Computed values

Calculations on a Cuᵢ center in Ga₄SnO₈ (space group C2/m, No. 12) with the study of a defect (r2SCAN, against HSE06's band edges) yield a mid-gap defect formation energy in the most favourable chemical-potential limit of 0.19 eV and a formation energy of interstitial Cu at mid-gap, referenced to elemental Cu of 0.19 eV.
With the study of a defect (r2SCAN, against HSE06's band edges), we obtain for interstitial Ca in β-Y2Si2O7 (space group C2/m) a mid-gap defect formation energy in the most favourable chemical-potential limit of 1.58 eV and a formation energy of the interstitial with the Fermi level at midgap, referenced to the pure element of -1.06 eV.
With the study of a defect (r2SCAN, against HSE06's band edges), we obtain for interstitial Si in Mg2C (space group Fm-3m) a mid-gap defect formation energy in the most favourable chemical-potential limit of 4.09 eV and a formation energy of the interstitial with the Fermi level at midgap, referenced to the pure element of 3.48 eV.
With the study of a defect (r2SCAN, against HSE06's band edges), we obtain for a Nᵢ center in copper(I) tetracyanoborate (space group P4̄3m, No. 215) a mid-gap defect formation energy in the most favourable chemical-potential limit of 1.30 eV and a formation energy of the interstitial with the Fermi level at midgap, referenced to the pure element of 1.30 eV.
With the study of a defect (r2SCAN+rVV10, against HSE06's band edges), we obtain for interstitial Na in SnGe7Te8 (space group R3m) a mid-gap defect formation energy in the most favourable chemical-potential limit of 1.94 eV and a formation energy of the interstitial with the Fermi level at midgap, referenced to the pure element of 0.18 eV.
Calculations on Y on Hf's site in tetragonal SrHfO3 (space group I4/mcm) with the study of a defect (r2SCAN, against HSE06's band edges, with one trapped carrier's self-interaction removed) yield a mid-gap defect formation energy in the most favourable chemical-potential limit of -0.09 eV.
Calculations on a Hg_Sn center in Cd₂SnSiAs₄ (space group I4̄, No. 82) with the study of a defect (r2SCAN+rVV10, against HSE06's band edges) yield a mid-gap defect formation energy in the most favourable chemical-potential limit of 1.47 eV.
Calculations on interstitial Na in N-Nb2O5 (space group C2/m) with the study of a defect (r2SCAN, against HSE06's band edges) yield a mid-gap defect formation energy in the most favourable chemical-potential limit of -1.49 eV and a formation energy of interstitial Na at mid-gap, referenced to elemental Na of -3.86 eV.
With the study of a defect (r2SCAN, against HSE06's band edges), we obtain for a Mgᵢ center in BaMgO₂ (space group P3₁21, No. 152) a mid-gap defect formation energy in the most favourable chemical-potential limit of -0.48 eV and a formation energy of the interstitial with the Fermi level at midgap, referenced to the pure element of -0.97 eV.
With the study of a defect (r2SCAN+rVV10, against HSE06's band edges), we obtain for Be on As's site in GeAs2Se4 (space group R-3m) a mid-gap defect formation energy in the most favourable chemical-potential limit of 0.21 eV and a defect formation energy at mid-gap on the lowest-energy site under the most favorable growth conditions of 0.21 eV.
With the study of a defect (r2SCAN, against HSE06's band edges, with one trapped carrier's self-interaction removed), we obtain for an Ag_Cd center in Cd₄ZnS₅ (space group R3m, No. 160) a mid-gap defect formation energy in the most favourable chemical-potential limit of 0.58 eV.
Calculations on a Brᵢ center in Ag₃Hg₂In₃Te₈ (space group P4̄, No. 81) with the study of a defect (r2SCAN+rVV10, against HSE06's band edges) yield a mid-gap defect formation energy in the most favourable chemical-potential limit of 1.61 eV and a formation energy of the interstitial with the Fermi level at midgap, referenced to the pure element of 0.53 eV.
With the study of a defect (r2SCAN, against HSE06's band edges, with one trapped carrier's self-interaction removed), we obtain for Bi on Ge's site in Sr2GeO4 (space group Pna21) a mid-gap defect formation energy in the most favourable chemical-potential limit of 1.13 eV.
Calculations on a Clᵢ center in R-116 (space group C2/m, No. 12) with the study of a defect (r2SCAN+rVV10, against HSE06's band edges) yield a mid-gap defect formation energy in the most favourable chemical-potential limit of 3.31 eV and a formation energy of the interstitial with the Fermi level at midgap, referenced to the pure element of 2.11 eV.
Calculations on a Fᵢ center in AuO (space group C2/m, No. 12) with the study of a defect (r2SCAN+rVV10, against HSE06's band edges) yield a mid-gap defect formation energy in the most favourable chemical-potential limit of 0.89 eV and a formation energy of the interstitial with the Fermi level at midgap, referenced to the pure element of -0.78 eV.
Calculations on a K_Ba center in Ba₃SnO₅ (space group P4/ncc, No. 130) with the study of a defect (r2SCAN, against HSE06's band edges, with one trapped carrier's self-interaction removed) yield a mid-gap defect formation energy in the most favourable chemical-potential limit of -0.37 eV.
Calculations on Zr on V's site in scheelite-type ScVO4 (space group I41/a) with the study of a defect (r2SCAN, against HSE06's band edges) yield a mid-gap defect formation energy in the most favourable chemical-potential limit of 1.28 eV.
With the study of a defect (r2SCAN, against HSE06's band edges), we obtain for a Cuᵢ center in aluminum trifluoride (space group Cmcm, No. 63) a mid-gap defect formation energy in the most favourable chemical-potential limit of 2.10 eV and a formation energy of the interstitial with the Fermi level at midgap, referenced to the pure element of 2.10 eV.
Calculations on a Pt_Ti center in TiSnO₄ (space group Cmmm, No. 65) with the study of a defect (r2SCAN, against HSE06's band edges) yield a mid-gap defect formation energy in the most favourable chemical-potential limit of 0.53 eV.
With the study of a defect (r2SCAN, against HSE06's band edges), we obtain for interstitial Fe in rhombohedral BiAlO3 (space group R3c) a mid-gap defect formation energy in the most favourable chemical-potential limit of 3.02 eV and a formation energy of the interstitial with the Fermi level at midgap, referenced to the pure element of 2.01 eV.
With the study of a defect (r2SCAN, against HSE06's band edges), we obtain for interstitial S in InGa3O6 (space group P-1) a mid-gap defect formation energy in the most favourable chemical-potential limit of 2.98 eV and a formation energy of the interstitial with the Fermi level at midgap, referenced to the pure element of 2.84 eV.
Calculations on a Tl_Ga center in Ga₃AlP₄ (space group P4̄3m, No. 215) with the study of a defect (r2SCAN, against HSE06's band edges) yield a mid-gap defect formation energy in the most favourable chemical-potential limit of 0.65 eV.
With the study of a defect (r2SCAN, against HSE06's band edges), we obtain for a Mg_Al center in Na₃Ca₃AlP₄ (space group P6₃mc, No. 186) a mid-gap defect formation energy in the most favourable chemical-potential limit of 0.34 eV.
Calculations on a N_S center in Mg₂ZnS₃ (space group Cc, No. 9) with the study of a defect (r2SCAN, against HSE06's band edges) yield a mid-gap defect formation energy in the most favourable chemical-potential limit of 1.77 eV.
Calculations on interstitial O in Bi4As2S3 (space group P-3m1) with the study of a defect (r2SCAN+rVV10, against HSE06's band edges) yield a mid-gap defect formation energy in the most favourable chemical-potential limit of 1.06 eV and a formation energy of the interstitial with the Fermi level at midgap, referenced to the pure element of -1.30 eV.
Calculations on interstitial H in FeGeSi30 (space group P1) with the study of a defect (r2SCAN, against HSE06's band edges) yield a mid-gap defect formation energy in the most favourable chemical-potential limit of 0.63 eV.
Calculations on a Cu_Mg center in Mg₂Si₂As₃P (space group C2, No. 5) with the study of a defect (r2SCAN, against HSE06's band edges, with one trapped carrier's self-interaction removed) yield a mid-gap defect formation energy in the most favourable chemical-potential limit of 0.76 eV and a defect formation energy at mid-gap on the lowest-energy site under the most favorable growth conditions of 0.76 eV.
Calculations on a Mg_In center in In₄As₃P (space group Pmm2, No. 25) with the study of a defect (r2SCAN+rVV10, against HSE06's band edges) yield a mid-gap defect formation energy in the most favourable chemical-potential limit of 0.60 eV and a defect formation energy at mid-gap on the lowest-energy site under the most favorable growth conditions of 0.60 eV.
With the study of a defect (r2SCAN, against HSE06's band edges, with one trapped carrier's self-interaction removed), we obtain for a Li_Mg center in magnesium zirconium trioxide (space group R3c, No. 161) a mid-gap defect formation energy in the most favourable chemical-potential limit of -0.30 eV.
With the study of a defect (r2SCAN, against HSE06's band edges, with one trapped carrier's self-interaction removed), we obtain for a Coᵢ center in α-PbO2-type tin(IV) oxide a mid-gap defect formation energy in the most favourable chemical-potential limit of -1.71 eV and a formation energy of the interstitial with the Fermi level at midgap, referenced to the pure element of -1.71 eV.
With the study of a defect (r2SCAN+rVV10, against HSE06's band edges), we obtain for a Cuᵢ center in MgCd₂Te₃ (space group Cc, No. 9) a mid-gap defect formation energy in the most favourable chemical-potential limit of 1.09 eV and a formation energy of the interstitial with the Fermi level at midgap, referenced to the pure element of 1.09 eV.
With the study of a defect (r2SCAN, against HSE06's band edges, with one trapped carrier's self-interaction removed), we obtain for a Sn_Se center in ZnBe₂Se₃ (space group Cc, No. 9) a mid-gap defect formation energy in the most favourable chemical-potential limit of 2.94 eV.